Computed values

C on Si's site near the interface of nitrided SiO2 on 4H-SiC(11-20), 2.3 Å into the 4H-SiC from interface 2, at a site bonded to 3 C + 1 N
functional: HSE06
remark: one site in one model
net spin moment (charge state 0): 0.00 μB
length of the C atom's shortest bond, to N (charge state 0): 1.557 Å
intrinsic atomic orbital (IAO) charge of the C atom (charge state 0): 0.19 e

substitutional defect (NO)_Se in an unsupported 2H-WSe2 monolayer
functional: HSE06
remark: such sites, shapes and spins missed their lab check
net spin moment (charge +1): 0.0 μB
net spin moment (charge 0): 1 μB
net spin moment (charge -1): 0.0 μB